Formula, Space group, Case, Functional, Remark, Result
Fe2Co2Al7, C2/m, "Pt substituting for Fe, 1 in 6", DFT (PBEsol), -, cell length a 6.147 Å; lattice constant b 7.423 Å; cell parameter along the c axis 6.476 Å; mean distance between the dopant and its 11 nearest neighbours 2.608 Å; relative variation of the volume per atom 1.581 %
monoclinic Ga4Al4N7P, Cm, "neutral native phosphorus interstitial (P_i), vs. pure elements, 32 atoms/cell", r2SCAN+D3(BJ)-ATM, -, ΔEf 5.23 eV
21R-silicon carbide, R3m, "substitutional selenium on the silicon site (Se_Si) (site 1 of 7), 14.3% Se-doped", r2SCAN+SOC, "doubtful: the moment doesn't fit the electron count, so bands are partly filled on this k-mesh", net spin magnetisation per cell 0.928 μB; maximum atom-resolved spin moment 0.340 μB; maximum absolute local orbital moment 0.001 μB
trigonal TaPt3S4Se4, P3m1, "substitutional iodine on the sulfur site (I_S) (site 4 of 4), sublattice concentration 1/12", optB88-vdW, doubtful: it includes the strain energy of another functional's geometry, substitution energy E_sub 0.57 eV
tetragonal Nb7Mo, P4/mmm, "neutral vacancy on the niobium sublattice (V_Nb) (site 4 of 4), 32-atom supercell", DFT (r2SCAN), -, DOS within ~0.4 eV of EF 1.237 states/eV per atom
cadmoselite (cadmium selenide), -, "substitutional lutetium on the cadmium site (Lu_Cd), sublattice concentration 1/18", DFT (r2SCAN), -, substitution energy E_sub -1.47 eV
K2NiF4-type Ca2SiO4, I4/mmm, -, hybrid DFT (HSE06), -, computed width of the largest electronic gap close to EF 6.146 eV; computed ε(lowest unoccupied) − ε(highest occupied) 6.146 eV
β-uranium sesquinitride(10-11) slab, -, t_film = 8.3 Å, DFT (r2SCAN), -, net magnetic moment μ 0.60 μ_B/atom
cubic Ra2LuMoO6, Fm-3m, -, DFT (r2SCAN), -, DOS within ~0.4 eV of EF 0.419 states/eV per atom
tetragonal scandium monogermanide(001) slab, I41/amd, t_film = 10.0 Å, HISS, -, computed band-gap energy 0.00 eV
monoclinic Mg2GaGe(010) slab, P21/m, t_film = 4.0 Å, DFT (LDA), -, DOS within ~0.2 eV of EF 0.203 states/eV per atom
monoclinic Sr2Ag2ZrS5, C2/m, -, DFT (PBEsol), -, incompressibility 71 GPa
orthorhombic Zr3Ti2NbSn2Pb, Amm2, -, DFT (r2SCAN), -, average distance from Nb to its 4 nearest neighbors 2.841 Å
cubic Ag4BiSb, F-43m, "neutral bismuth antisite on the antimony site (Bi_Sb), 48-atom supercell", AM05, doubtful, DOS within ~0.4 eV of EF 0.399 states/eV per atom
trigonal Au3CuIn2Sn6, P-3m1, -, HISS, -, DOS within ~0.4 eV of EF 0.343 states/eV per atom
tetragonal ZrAg5, P4/mmm, -, EAM (force field), without LO-TO splitting, highest optical phonon frequency at Γ 191 cm⁻¹
cubic Hf2MoPt, Fm-3m, "substitutional silver on the platinum site (Ag_Pt), sublattice concentration 1/8", DFT (r2SCAN), -, cell length a 6.580 Å; mean distance between the dopant and its 8 nearest neighbours 2.872 Å; relative variation of the volume per atom 0.542 %
monoclinic ordered Zr0.75Ti0.25Te3, Cm, -, rVV10, -, formation energy per atom -0.59 eV atom⁻¹
tetragonal K2MnI2Cl4, I4/mmm, -, DFT (PBEsol), -, mean atomic volume 29.0 Å^3/atom
tetragonal ZrVRh6, P4/mmm, "substitutional molybdenum on the vanadium site (Mo_V), sublattice concentration 1/4", hybrid DFT (HSE06), -, substitution energy E_sub 0.55 eV
GaNbO4, I41md, "neutral Nb-on-Ga antisite, 36-atom cell", hybrid DFT (HSE06), -, computed width of the largest electronic gap close to EF 2.303 eV; computed ε(lowest unoccupied) − ε(highest occupied) 1.169 eV
La2AgCu4Ge3, P-4m2, "Ga substituting for Ge (4-fold site), 1 in 12", DFT (r2SCAN), -, DOS within ~0.4 eV of EF 0.398 states/eV per atom
rhombohedral tantalum(IV) sulfide, R-3m, "substitutional indium on the tantalum site (In_Ta), sublattice concentration 1/8", HSE06+D3(BJ), -, substitution energy E_sub 2.81 eV
orthorhombic V2W2CN3, Fmm2, -, optPBE-vdW, -, DOS within ~0.4 eV of EF 0.311 states/eV per atom